Calculated properties

| Compound | Method | Remark | Result |
|---|---|---|---|
| the gas-phase ligand exchange IrF6 + Al(N(CH3)2)3 → Ir(N(CH3)2)F5 + Al(N(CH3)2)2F | r2SCAN-D4 on a saddle from the learned potential OrbMol-v2 | not checked against measurements; DFT didn't confirm this saddle; strong spin-orbit coupling is left out | transition-state electronic energy relative to the separated reactants (quartet path, step 1 of 2) -244.2 kJ/mol; transition-state electronic energy relative to the separated reactants (quartet path, step 2 of 2) -237.4 kJ/mol |
| protonolysis reaction RuH$_2$(O)F$_2$(g) + H$_2$(g) → RuH$_3$(O)F(g) + HF(g) | PBE0-D3(BJ) on a saddle from the learned potential OrbMol-v2 | not checked against measurements; DFT didn't confirm this saddle; a species has a lower, rearranged form | electronic energy of the singlet transition state relative to the separated reactants 101.4 kJ/mol |
| gas-phase ligand exchange Ni(CH2CHCH2)Cp + Ga(CH3)3 → Ni(CH3)Cp + Ga(CH2CHCH2)(CH3)2 | PW6B95-D3(BJ) on a saddle from the learned potential OrbMol-v2 | not checked against measurements; DFT didn't confirm this saddle | electronic energy of the transition state for step 1 of 2 on the singlet pathway relative to the separated reactants 31.4 kJ/mol |